Task: estimate the PBE0 result for WMo2Si6 [C222].
Answer: calculated smallest direct gap 1.777 eV

Task: estimate the HSE06@PBE result for SnGe3TeSe3 [Pm] (+1.6% biaxial strain in the (001) plane).
Answer: calculated smallest direct gap 1.187 eV

Task: estimate the PBE0@PBE result for K3TaO8 [I-42m] ((001)-plane biaxial strain: +1.6%).
Answer: calculated smallest direct gap 6.479 eV

When unstrained Mg2Ge (antifluorite, Fm-3m) is measured, the smallest direct gap is 1.64 eV (E0 transition at k = 0, tentative assignment, electroreflectance).
Task: estimate the PBE+D3(BJ) result for cubic dimagnesium germanide (in the unit cell of Mg2Si) (remark: doubtful: the gap is so narrow that the bands may be crossed or inverted).
Answer: calculated smallest direct gap 1.370 eV

Task: estimate the HSE06@PBE result for InGaAl2AsP2Sb [Pm] (strained +1.5% in shear between [001] and [010]).
Answer: calculated smallest direct gap 0.938 eV

Task: estimate the r2SCAN meta-GGA result for AlTaO4 [P-4m2] (at 12 GPa).
Answer: calculated smallest direct gap 3.546 eV

Measurements on LiInTe2 (tetragonal, I-42d) find a band gap of 1.5 eV (direct).
Task: estimate the GGA-PBE result for LiInTe2 (lithium indium ditelluride) [P-4m2].
Answer: calculated smallest direct gap 0.804 eV

Q: What does mBJ give for BiCuSeO [P4/nmm] (2.5 GPa)?
A: The calculated smallest direct gap is 1.093 eV.

As measured, TiO2 (Pbca) has a band gap of 3.0 eV (brookite).
Task: estimate the PBEsol0 result for brookite TiO2 [Pbca].
Answer: calculated smallest direct gap 4.504 eV

Q: What does GGA-PBE give for SnSi3 [P-4m2]?
A: The calculated smallest direct gap is 0.517 eV.

Task: estimate the r2SCAN meta-GGA result for Ga3As2Sb [Imm2].
Answer: calculated smallest direct gap 0.526 eV

Q: What does HSE06 hybrid DFT give for Ge2STe [Pm] ((001)-plane biaxial strain: -0.8%) (remark: doubtful: the step to a band edge, which was taken from another method's bands, may not hold here)?
A: The calculated smallest direct gap is 0.285 eV.

In the lab, unstrained BaTiO3 (Pm-3m) shows a band gap of 3.41 eV (thermal gap from high-temperature equilibrium conductivity (above 600 C), conductivity minimum vs PO2).
Task: estimate the PW91 result for cubic BaTiO3 [Pm-3m] (-0.75% biaxial strain in the (110) plane).
Answer: calculated smallest direct gap 1.880 eV

Q: What does PBEsol0 give for Li2TiMoO6 [R-3]?
A: The calculated smallest direct gap is 3.819 eV.

Q: What does HSE06 hybrid DFT give for hexagonal WSi2 [P6222] (-1.5% biaxial strain in the (0001) plane)?
A: The calculated smallest direct gap is 1.144 eV.

Task: estimate the GW (G0W0@PBEsol) result for Cs2PtC2 [P-3m1].
Answer: calculated smallest direct gap 1.803 eV

Task: estimate the GW (G0W0@PBE) result for Al3P2As [P3m1] (+2.4% biaxial strain in the (0001) plane).
Answer: calculated smallest direct gap 2.680 eV

Q: What does GW (G0W0@PBE) give for HfZr2TiO8 [C222] ((001)-plane biaxial strain: -3%)?
A: The calculated smallest direct gap is 4.653 eV.

Q: What does GGA-PBEsol give for InGa2B2P5 [I-4m2] ((001)-plane biaxial strain: -1%)?
A: The calculated smallest direct gap is 0.357 eV.

Task: estimate the HSE06@PBE result for Zn2GeSiN4 [Pc].
Answer: calculated smallest direct gap 4.006 eV

Task: estimate the PBE0 result for Hg4Te3Se [P-43m].
Answer: calculated smallest direct gap 0.772 eV

In the lab, Nb2O5 (orthorhombic, Pbam) shows a band gap of 3.5 eV.
Task: estimate the WC result for R-Nb2O5 [C2/m] (remark: doubtful: the result may owe much to the strain of another method's geometry).
Answer: calculated smallest direct gap 2.996 eV

Q: What does GW (G0W0@LDA) give for CdZnTe2 [P3m1]?
A: The calculated smallest direct gap is 1.427 eV.

Q: What does DFT-LDA give for Ba2BiSbO6 [R-3]?
A: The calculated smallest direct gap is 2.496 eV.